Relaxed structures from a DFT study of a Si vacancy near the interface of SiO2 on 4H-SiC(1-100)

They can include metastable forms and reference structures, such as a clean host or a free molecule. Learned potentials proposed many of the starting structures, and made any amorphous part.

A periodic cell (C160H8O138Si223), relaxed in HSE06:
529
Lattice="12.3112 10.0772 0 -12.3112 10.0772 0 -0.1149 0.7693 25.09" pbc="T T T"
Si -4.677 5.166 0.208
Si 4.514 5.305 0.185
C -4.539 7.062 0.217
C 7.767 7.072 0.207
C -7.668 7.182 0.194
C 4.598 7.21 0.165
H -9.206 10.027 0.204
H 3.016 10.037 0.197
Si -4.686 15.25 0.18
Si 4.544 15.359 0.196
Si 1.473 5.299 0.337
C 1.477 7.191 0.27
Si 1.497 15.376 0.335
C 1.517 17.269 0.263
Si -1.564 5.156 0.373
C -1.587 7.042 0.409
Si -1.548 15.207 0.352
C -1.563 17.102 0.373
Si 3.044 2.79 1.137
Si -6.082 7.77 1.133
Si 3.044 7.77 1.149
Si 6.164 7.778 1.064
Si -3.14 12.675 1.147
Si 3.026 12.861 1.138
C -3.164 14.556 1.087
C 6.084 14.643 1.072
C -6.236 14.694 1.073
Si -0.004 2.649 1.177
Si -3.116 2.692 1.244
C -3.151 4.531 1.151
C -0.008 4.534 1.194
C 3.04 4.684 1.2
Si -9.212 7.757 1.156
Si -0.055 7.755 1.218
Si 9.223 7.755 1.206
C -9.19 9.633 1.228
C 3.025 9.636 1.22
C 9.206 9.646 1.198
C 6.17 9.655 1.176
Si -0.017 12.734 1.195
Si 6.104 12.767 1.157
Si -6.248 12.855 1.204
C -0.006 14.615 1.193
C 3.042 14.752 1.203
Si -0.014 17.833 1.192
C -0.048 19.712 1.212
Si -3.139 7.75 1.27
C -5.946 9.64 1.34
C -0.121 9.636 1.251
C -3.264 9.618 1.39
C 1.554 2.084 2.04
Si 4.587 10.281 2.035
C -7.726 12.183 2.045
C 4.55 12.174 2.015
C -1.553 2.071 2.086
Si -10.766 10.264 2.054
Si -7.62 10.261 2.074
Si 1.476 10.268 2.075
Si 7.673 10.263 2.103
Si 10.743 10.257 2.109
C -1.606 12.144 2.088
C 1.522 12.162 2.055
C 7.642 12.153 2.081
O -4.727 12.473 2.114
C -4.618 9.493 2.167
Si -1.648 10.232 2.169
Si -6.199 5.199 2.896
Si -3.123 5.191 2.939
Si 6.103 5.248 2.896
C -6.181 7.074 2.894
C 3.054 7.142 2.933
C 6.148 7.13 2.864
Si -3.119 15.27 2.9
C -3.099 17.168 2.946
C 3.061 17.209 2.939
Si -0.028 5.194 2.966
Si 3.043 5.257 2.963
C -3.079 7.06 2.991
C -0.022 7.093 2.97
Si -0.019 15.281 2.96
Si 3.054 15.323 2.965
C -0.018 17.177 2.951
C -4.639 9.597 3.728
Si -1.56 2.692 3.846
Si 1.521 2.702 3.824
C -4.663 4.572 3.815
C -1.574 4.57 3.833
C 4.587 4.61 3.816
Si -7.697 7.733 3.803
Si -4.643 7.735 3.762
Si 1.511 7.743 3.841
Si 7.671 7.734 3.815
Si 4.601 7.758 3.795
C -10.795 9.631 3.83
C -7.704 9.63 3.833
C 1.497 9.63 3.844
C 4.595 9.641 3.814
Si -7.745 12.799 3.821
Si -1.571 12.785 3.833
Si 1.513 12.782 3.832
Si 4.57 12.777 3.809
Si 7.657 12.772 3.839
C -4.665 14.686 3.798
C -1.581 14.667 3.814
C 4.585 14.659 3.821
Si -1.557 17.801 3.839
Si 1.524 17.82 3.832
C 1.517 4.591 3.852
Si -1.566 7.709 3.862
C -1.572 9.605 3.901
C 7.676 9.617 3.855
C 10.745 9.611 3.861
Si -4.663 12.829 3.856
C 1.514 14.67 3.852
Si -0.019 0.176 4.725
C -0.018 2.071 4.714
Si -6.141 10.244 4.66
Si -3.146 10.236 4.689
Si -9.249 10.254 4.707
Si -0.034 10.255 4.741
Si 3.046 10.258 4.71
Si 6.128 10.259 4.713
Si 9.212 10.252 4.739
C 6.114 12.146 4.695
C 9.208 12.144 4.723
C -9.261 12.154 4.707
C -6.183 12.157 4.652
C -3.13 12.155 4.669
C -0.038 12.155 4.71
C 3.042 12.15 4.708
Si -4.65 5.221 5.59
Si -1.573 5.214 5.606
Si 1.506 5.222 5.625
Si 4.587 5.231 5.592
C -7.713 7.113 5.587
C -4.64 7.097 5.585
C -1.56 7.102 5.63
C 1.514 7.115 5.62
C 4.599 7.124 5.579
C 7.67 7.119 5.59
Si -4.648 15.312 5.592
Si -1.573 15.301 5.595
Si 1.508 15.301 5.622
Si 4.591 15.295 5.591
C -1.563 17.188 5.611
C 1.514 17.194 5.614
C -6.159 9.627 6.449
Si -6.178 12.777 6.445
Si -0.031 2.7 6.485
C -3.104 4.583 6.486
C -0.039 4.588 6.503
C 3.056 4.592 6.499
Si -6.162 7.733 6.46
Si -3.116 7.73 6.479
Si -0.032 7.735 6.512
Si 3.058 7.739 6.49
Si 6.135 7.745 6.476
C -9.26 9.625 6.48
C -3.115 9.626 6.475
C -0.03 9.624 6.508
C 3.047 9.626 6.485
C 6.133 9.628 6.483
C 9.217 9.626 6.506
Si -9.267 12.779 6.474
Si -3.111 12.777 6.473
Si -0.039 12.78 6.48
Si 3.041 12.778 6.475
Si 6.125 12.775 6.46
Si 9.212 12.776 6.493
C -6.187 14.666 6.457
C -3.107 14.667 6.473
C -0.045 14.669 6.495
C 3.051 14.667 6.499
C 6.121 14.658 6.468
Si -3.1 17.819 6.491
Si -0.028 17.815 6.504
Si 3.063 17.812 6.487
C -0.025 19.701 6.498
Si -7.707 10.25 7.331
C -7.713 12.149 7.308
C 4.588 12.149 7.325
C -4.647 12.151 7.338
C -1.557 2.081 7.395
C 1.501 2.074 7.356
Si -10.799 10.256 7.373
Si -4.639 10.254 7.355
Si -1.573 10.256 7.376
Si 1.505 10.258 7.378
Si 4.589 10.256 7.355
Si 7.674 10.26 7.37
Si 10.756 10.261 7.395
C -1.572 12.158 7.375
C 1.491 12.152 7.353
C 7.665 12.15 7.351
C -6.166 7.114 8.238
C 6.146 7.112 8.241
Si -6.188 15.298 8.228
Si 6.124 15.299 8.229
Si -3.102 5.225 8.258
Si -0.05 5.221 8.283
Si 3.054 5.22 8.283
C -3.101 7.118 8.264
C -0.036 7.113 8.294
C 3.063 7.113 8.273
Si -3.102 15.301 8.256
Si -0.051 15.299 8.278
Si 3.054 15.296 8.282
C -3.1 17.193 8.264
C -0.039 17.191 8.287
C 3.061 17.19 8.272
Si 1.488 2.693 9.122
C -4.655 4.592 9.091
C 1.49 4.583 9.147
Si -7.685 7.728 9.134
Si -4.636 7.744 9.143
Si 4.623 7.729 9.14
Si 7.676 7.745 9.147
C -7.708 9.613 9.103
C -4.629 9.631 9.131
C 4.597 9.612 9.118
C 7.683 9.629 9.14
Si -7.713 12.777 9.065
Si -4.647 12.781 9.107
Si 1.484 12.771 9.12
Si 4.593 12.78 9.074
Si 7.664 12.783 9.116
C -4.654 14.668 9.086
C 1.486 14.661 9.145
Si -1.558 2.71 9.181
C -1.584 4.601 9.209
C 4.611 4.589 9.158
Si -1.584 7.744 9.178
Si 1.513 7.739 9.154
C -10.808 9.625 9.151
C -1.56 9.635 9.161
C 1.501 9.625 9.155
C 10.759 9.633 9.172
Si -1.565 12.785 9.17
C -1.586 14.677 9.202
C 4.609 14.668 9.163
Si -1.58 17.822 9.181
Si 1.513 17.816 9.151
C -9.253 12.12 9.896
C -6.199 12.144 9.942
C 3.051 12.12 9.902
C 6.11 12.144 9.949
Si -9.245 10.222 9.993
Si 3.061 10.224 10.003
Si -6.179 10.26 9.977
Si -3.096 10.27 10.033
Si 6.13 10.262 9.985
Si 9.219 10.272 10.04
C -3.118 12.154 10.005
C 9.197 12.154 10.012
C -0.012 2.093 10.101
Si -0.028 10.266 10.073
C -0.02 12.171 10.093
Si -0.021 20.344 10.08
Si -4.663 5.233 10.834
Si -4.663 15.309 10.832
Si 1.481 5.232 10.912
C -7.644 7.112 10.921
C -4.631 7.133 10.928
C 1.518 7.122 10.93
C 4.668 7.111 10.924
C 7.681 7.131 10.929
Si 1.479 15.31 10.91
C 1.516 17.2 10.927
Si 4.649 5.217 10.969
Si -1.596 5.255 11.013
C -1.602 7.149 10.987
Si -1.597 15.331 11.009
Si 4.648 15.296 10.97
C -1.603 17.224 10.986
Si -9.273 12.773 11.593
Si 3.034 12.775 11.596
C 3.035 4.584 11.729
C -6.171 9.678 11.743
Si -6.242 12.751 11.693
Si 6.067 12.753 11.699
C 3.032 14.663 11.73
C -3.193 4.564 11.774
Si 3.111 7.693 11.766
Si -6.135 7.805 11.82
Si -0.033 7.759 11.802
Si 6.177 7.805 11.824
C -9.233 9.566 11.776
C 3.076 9.566 11.784
C -3.09 9.696 11.824
C 6.139 9.678 11.75
C 9.223 9.695 11.829
Si -3.103 12.761 11.776
Si 9.21 12.762 11.781
C -6.104 14.623 11.839
C -3.193 14.639 11.77
C 6.207 14.625 11.842
Si -0.032 17.835 11.802
Si 3.111 17.771 11.762
Si -0.012 2.749 11.914
C -0.047 4.646 11.921
Si -3.139 7.819 11.864
C -0.021 9.624 11.872
Si -0.016 12.826 11.909
C -0.049 14.722 11.917
Si -3.138 17.896 11.867
C -0.018 19.699 11.877
C 1.617 2.048 12.638
Si -7.717 10.278 12.632
Si 4.592 10.28 12.638
C 1.613 12.127 12.636
C -7.794 12.168 12.572
C -4.708 12.2 12.617
C 4.513 12.169 12.576
C 7.603 12.2 12.621
C -1.575 2.086 12.702
Si -10.737 10.219 12.676
Si 1.569 10.222 12.674
Si -4.663 10.334 12.651
Si 7.649 10.335 12.656
C -1.578 12.164 12.697
Si -1.551 10.293 12.78
Si 10.763 10.292 12.783
O -3.618 4.942 13.127
O -3.618 15.02 13.122
O 3.284 6.92 13.217
O 3.279 17.001 13.216
O -0.078 7.099 13.302
O -0.083 17.174 13.301
Si 2.987 5.332 13.432
O -5.927 7.512 13.449
Si 2.983 15.412 13.432
O 6.387 7.511 13.453
O -3.343 7.572 13.495
Si -5.158 14.523 13.5
Si 7.153 14.522 13.502
O -3.342 17.648 13.498
Si 0.08 5.505 13.607
Si 0.076 15.58 13.605
H -1.643 2.477 13.726
H -1.647 12.556 13.72
O 2.125 2.524 13.917
O 2.118 12.604 13.917
O -4.996 12.912 13.855
O 7.314 12.912 13.859
H -7.677 9.828 14.037
H 4.633 9.831 14.044
Si -8.547 12.856 14.104
Si 3.757 12.858 14.107
O 1.564 5.247 14.175
O -10.571 9.711 14.206
O -4.703 9.735 14.168
O 1.729 9.72 14.205
O 7.61 9.735 14.172
O 1.559 15.325 14.175
O 4 4.402 14.304
Si -4.656 8.109 14.321
Si 7.657 8.11 14.324
O 3.993 14.482 14.307
O -1.488 9.843 14.357
O 10.823 9.839 14.359
O -5.684 5.12 14.835
O -0.915 5.091 14.807
O -5.682 15.2 14.834
O -0.92 15.164 14.805
O -8.115 12.171 15.474
O 4.187 12.173 15.477
O 2.792 7.754 15.738
Si 1.764 9.014 15.653
Si 1.769 19.087 15.658
O 2.794 17.824 15.752
O -4.655 7.845 15.916
O 7.658 7.849 15.92
Si -1.124 9.433 15.886
Si -1.12 19.51 15.888
O 0.239 8.548 15.955
O 0.241 18.624 15.956
Si -0.963 4.696 16.374
O -7.226 6.421 16.448
Si -0.968 14.771 16.373
Si 6.112 15.246 16.361
Si -6.203 15.251 16.359
O -1.286 3.114 16.468
O 5.073 6.42 16.452
O -1.292 13.189 16.469
O -2.351 8.693 16.598
O -2.352 18.783 16.608
O -10.013 10.112 16.734
O 2.293 10.114 16.731
Si -8.311 7.538 16.829
Si 3.984 7.536 16.827
O -0.801 10.715 16.795
O 11.522 10.717 16.789
Si -8.105 12.927 16.905
Si 4.201 12.927 16.909
O -6.819 13.876 16.943
O 5.488 13.875 16.945
O 2.963 3.863 17.104
O 0.463 4.939 17.14
O -2.168 5.47 17.099
O -7.674 9.037 17.075
O 4.626 9.031 17.086
O 2.959 13.939 17.11
O 0.458 15.015 17.139
O -2.174 15.547 17.095
O -4.871 5.273 17.221
Si -3.803 8.371 17.229
Si 8.507 8.378 17.235
O -4.877 15.364 17.224
Si -0.607 2.049 17.477
Si -0.614 12.125 17.479
O 0.94 2.438 17.722
Si -8.704 10.162 17.7
Si 3.596 10.162 17.704
O 0.935 12.514 17.723
Si 1.542 3.937 17.845
Si 1.535 14.014 17.847
O -8.112 11.657 17.913
O 4.194 11.654 17.916
Si -3.512 5.546 17.995
O -4.517 9.658 17.963
O 7.781 9.658 17.974
Si -3.515 15.63 17.994
O 3.245 7.123 18.214
O 3.291 17.2 18.229
O -3.645 7.153 18.322
O -3.642 17.236 18.326
O -1.268 2.145 18.938
O -1.272 12.23 18.942
O -3.439 4.382 19.138
O -3.447 14.469 19.141
O -9.103 9.62 19.173
O 3.185 9.617 19.174
O 1.815 4.345 19.382
O 1.805 14.426 19.383
Si 3.324 8.041 19.548
Si -4.291 10.227 19.5
Si 8.008 10.229 19.512
Si -8.962 8.047 19.56
O -2.725 9.809 19.651
O 9.575 9.81 19.654
O -4.421 11.889 19.775
O 7.881 11.89 19.794
O 4.806 7.797 20.132
O -7.503 7.809 20.191
Si -3.767 13.355 20.305
Si 8.548 13.363 20.317
O -0.618 8.208 20.393
O -0.615 18.275 20.399
Si -1.038 2.192 20.539
O 2.078 7.658 20.474
O -5.303 9.349 20.464
O 6.99 9.346 20.478
Si -1.04 12.28 20.543
O 2.081 17.736 20.451
Si -1.649 9.417 20.786
Si -1.649 19.484 20.775
Si 1.208 4.364 20.878
Si 1.21 14.447 20.884
O 0.192 3.116 21.019
O 0.185 13.206 21.026
O -2.412 2.834 21.09
O 0.406 5.77 21.056
Si 0.613 7.378 21.088
Si -6.209 8.125 21.099
Si 6.079 8.104 21.07
O -0.8 10.771 21.085
O 11.513 10.757 21.074
O -2.416 12.925 21.09
O 0.414 15.855 21.072
Si 0.631 17.462 21.089
O -5.403 6.728 21.297
O 6.907 6.716 21.264
O -4.552 14.287 21.423
O 7.787 14.313 21.429
O 2.431 4.165 21.959
O -2.633 9.036 21.997
O 9.666 8.992 21.971
O 2.433 14.24 21.96
Si -4.512 5.69 22.186
Si -4.538 15.747 22.158
O -3.082 6.484 22.374
O -3.096 16.512 22.362
O 5.423 8.376 22.517
O -6.81 8.485 22.544
O 0.632 7.897 22.604
O 0.688 18.001 22.597
Si -2.959 7.945 23.111
Si -2.948 17.974 23.08
O -9.328 9.053 23.193
O 2.891 9.058 23.183
Si 2.744 4.521 23.507
Si 2.745 14.594 23.511
Si 4.442 8.968 23.631
O -4.985 5.467 23.732
Si 1.36 8.819 23.688
Si -7.793 8.974 23.704
O -11.531 10.318 23.709
O 0.639 10.298 23.723
O -5.018 15.542 23.712
Si 1.45 18.899 23.68
O 4.092 5.436 23.77
O 4.971 10.515 23.76
O 4.096 15.497 23.777
O 1.46 5.422 23.933
O 7.99 8.239 23.923
O -4.348 8.257 23.931
O 10.505 10.942 23.924
O 7.656 10.975 23.888
O 1.461 15.505 23.929
H -1.62 5.514 24.049
O -7.282 10.523 23.965
O -4.612 11.129 23.987
H -1.588 15.561 24.03
O -1.696 8.174 24.103
O -1.934 11.142 24.127
O -1.67 18.175 24.058
Si -0.316 1.041 24.59
O 2.892 3.274 24.581
Si 6.181 11.202 24.577
Si 9.08 11.282 24.626
O 2.853 13.344 24.582
Si -0.383 11.144 24.654
O -0.081 2.657 24.788
Si -6.051 11.202 24.753
O -0.078 12.756 24.808
O 5.969 12.805 24.767
O 9.092 12.899 24.835
Si -3.322 11.413 24.931
O -6.214 12.841 24.895
